formula & space group & case & method & result \\
\hline
La$_3$BiO$_6$ & R$\bar{3}$, no. 148 & - & a learned potential, on slabs that it relaxed and DFT didn't & weighted surface energy ⟨γ⟩ from the Wulff construction (slabs optimised with an ML potential, not with DFT) 0.894 J m⁻²; fractional contribution of the dominant facet family to the Wulff surface area, using MLFF-relaxed rather than DFT-relaxed slabs 36 %; flatness of the equilibrium crystal shape from slabs relaxed with a machine-learning potential rather than DFT 1.08; Wulff shape elongation (MLIP-relaxed slabs, no DFT relaxation) 1; sphericity Ψ of the Wulff construction from slabs optimized with a machine-learned interatomic potential and not with DFT 0.94 \\
Gd$_3$InN & Pm$\bar{3}$m, no. 221 & face: (1 1 1) & a learned potential, on slabs that it relaxed and DFT didn't & weighted surface energy ⟨γ⟩ from the Wulff construction (slabs optimised with an ML potential, not with DFT) 1.452 J m⁻²; fractional contribution of the dominant facet family to the Wulff surface area, using MLFF-relaxed rather than DFT-relaxed slabs 43 %; flatness of the equilibrium crystal shape from slabs relaxed with a machine-learning potential rather than DFT 1; Wulff shape elongation (MLIP-relaxed slabs, no DFT relaxation) 1; sphericity Ψ of the Wulff construction from slabs optimized with a machine-learned interatomic potential and not with DFT 0.96; {111} contribution to the surface area of the equilibrium crystal shape (ECS), from slabs optimized with an ML potential rather than DFT 8 % \\
Ba$_3$Al$_3$N$_5$ & P$\bar{1}$, no. 2 & - & a learned potential, on slabs that it relaxed and DFT didn't & weighted surface energy ⟨γ⟩ from the Wulff construction (slabs optimised with an ML potential, not with DFT) 0.94 J m⁻²; fractional contribution of the dominant facet family to the Wulff surface area, using MLFF-relaxed rather than DFT-relaxed slabs 25 %; flatness of the equilibrium crystal shape from slabs relaxed with a machine-learning potential rather than DFT 1.72; Wulff shape elongation (MLIP-relaxed slabs, no DFT relaxation) 1.03; sphericity Ψ of the Wulff construction from slabs optimized with a machine-learned interatomic potential and not with DFT 0.87 \\
NbGaGe & Cmcm, no. 63 & - & a learned potential, on slabs that it relaxed and DFT didn't & weighted surface energy ⟨γ⟩ from the Wulff construction (slabs optimised with an ML potential, not with DFT) 1.70 J m⁻²; fractional contribution of the dominant facet family to the Wulff surface area, using MLFF-relaxed rather than DFT-relaxed slabs 28 %; flatness of the equilibrium crystal shape from slabs relaxed with a machine-learning potential rather than DFT 1.083; Wulff shape elongation (MLIP-relaxed slabs, no DFT relaxation) 1.09; sphericity Ψ of the Wulff construction from slabs optimized with a machine-learned interatomic potential and not with DFT 0.94 \\